{"compound": "CsAgF2", "space_group": "Cmcm", "method": "r²SCAN + SOC", "bandgap (r2SCAN, SOC included) [eV]": 1.81}
{"compound": "tetragonal InSb₂O₄Br", "space_group": "P4/mmm, No. 123", "method": "r²SCAN + SOC", "bandgap (r2SCAN, SOC included) [eV]": 1.33}
{"compound": "tetragonal indium gallium fluoride In₂GaF₅", "space_group": "P4/mmm, No. 123", "method": "r²SCAN + SOC", "bandgap (r2SCAN, SOC included) [eV]": 3.07}
{"compound": "monoclinic Cs₂BaP₂O₇", "space_group": "P2₁/c, No. 14", "method": "r²SCAN + SOC", "bandgap (r2SCAN, SOC included) [eV]": 5.46}
{"compound": "Ruddlesden–Popper LiLaTiO₄", "method": "r²SCAN + SOC", "bandgap (r2SCAN, SOC included) [eV]": 2.84}
{"compound": "tetragonal Rb₄ScSbCl₁₂", "space_group": "P4/mmm, No. 123", "method": "r²SCAN + SOC", "bandgap (r2SCAN, SOC included) [eV]": 1.34}
{"compound": "triclinic C₁₆H₁₅N₃O₄", "space_group": "P-1, No. 2", "method": "r²SCAN + SOC", "bandgap (r2SCAN, SOC included) [eV]": 2.46}
{"compound": "tetragonal barium gold telluride BaAu₂Te₂", "space_group": "I4₁/amd, No. 141", "method": "r²SCAN + SOC", "bandgap (r2SCAN, SOC included) [eV]": 1.22}
{"compound": "tetragonal cadmium bismuth iodide Cd₂BiI", "space_group": "I-42d, No. 122", "method": "r²SCAN + SOC", "bandgap (r2SCAN, SOC included) [eV]": 0.00}
{"compound": "monoclinic CsLa(NH₂)₄", "space_group": "Cc, No. 9", "method": "r²SCAN + SOC", "bandgap (r2SCAN, SOC included) [eV]": 3.09}
{"compound": "cubic radium lutetium tantalum oxide Ra₂LuTaO₆", "space_group": "Fm-3m, No. 225", "method": "r²SCAN + SOC", "bandgap (r2SCAN, SOC included) [eV]": 3.84}
{"compound": "orthorhombic strontium tin sulfide SrSn₂S₄", "space_group": "Pnma, No. 62", "method": "r²SCAN + SOC", "bandgap (r2SCAN, SOC included) [eV]": 1.55}
{"compound": "Cs2NaMg2H7", "space_group": "I4/mmm", "method": "r²SCAN + SOC", "bandgap (r2SCAN, SOC included) [eV]": 3.57}
{"compound": "triclinic C₂₀H₁₆N₂O", "space_group": "P-1, No. 2", "method": "r²SCAN + SOC", "bandgap (r2SCAN, SOC included) [eV]": 3.11}
{"compound": "triclinic CaICl₂", "space_group": "P-1, No. 2", "method": "r²SCAN + SOC", "bandgap (r2SCAN, SOC included) [eV]": 1.16}
{"compound": "triclinic C₂₆H₃₄Br₄Ru₂", "space_group": "P-1, No. 2", "method": "r²SCAN + SOC", "bandgap (r2SCAN, SOC included) [eV]": 2.27}
{"compound": "monoclinic Na₂BeB₂O₅", "space_group": "C2/c, No. 15", "method": "r²SCAN + SOC", "bandgap (r2SCAN, SOC included) [eV]": 5.62}
{"compound": "monoclinic thallium calcium vanadium oxide TlCaVO₄", "space_group": "P2₁/m, No. 11", "method": "r²SCAN + SOC", "bandgap (r2SCAN, SOC included) [eV]": 3.78}
{"compound": "Y3ScS6", "space_group": "R-3", "method": "r²SCAN + SOC", "bandgap (r2SCAN, SOC included) [eV]": 2.81}
{"compound": "triclinic C₁₂H₁₈NiO₄", "space_group": "P-1, No. 2", "method": "r²SCAN + SOC", "bandgap (r2SCAN, SOC included) [eV]": 1.93}
{"compound": "tetragonal potassium silver chloride KAg₃Cl₄", "space_group": "I-42m, No. 121", "method": "r²SCAN + SOC", "bandgap (r2SCAN, SOC included) [eV]": 1.34}
{"compound": "rhombohedral silver cobalt sulfide AgCoS₂", "space_group": "R3m, No. 160", "method": "r²SCAN + SOC", "bandgap (r2SCAN, SOC included) [eV]": 0.72}
{"compound": "monoclinic C₉H₁₄BrN", "space_group": "P2₁, No. 4", "method": "r²SCAN + SOC", "bandgap (r2SCAN, SOC included) [eV]": 4.37}
{"compound": "SiBr2F10", "space_group": "P21/c", "method": "r²SCAN + SOC", "bandgap (r2SCAN, SOC included) [eV]": 3.63}